{"formula": "Cu6SeS5", "sg": "Cm, no. 8", "case": "(010) plane strained biaxially by -0.8%", "xc": "DFT-PBEsol", "density of electronic states g(E) within roughly 0.4 eV on either side of the Fermi level [states/eV per atom]": 0.353, "E_strained − E_unstrained [meV/atom]": 1.241}
{"formula": "Sn2Si4C5Ge", "sg": "Pm, no. 6", "case": "[100] axis strained uniaxially by +2.4%", "xc": "DFT-r2SCAN", "density of electronic states g(E) within roughly 0.4 eV on either side of the Fermi level [states/eV per atom]": 0.087, "E_strained − E_unstrained [meV/atom]": 4.777, "uniaxial stress σ (positive in tension) [GPa]": 4.974}
{"formula": "TiNbO4", "sg": "Pmn21, no. 31", "case": "(100) plane strained biaxially by +2.4%", "xc": "DFT-PBE", "remark": "doubtful", "density of electronic states g(E) within roughly 0.4 eV on either side of the Fermi level [states/eV per atom]": 0.372}
{"formula": "TiNbGeSi3", "sg": "C222, no. 21", "case": "lattice fixed to that of TiZrGeSi3", "xc": "DFT-PBEsol", "density of electronic states g(E) within roughly 0.4 eV on either side of the Fermi level [states/eV per atom]": 0.322}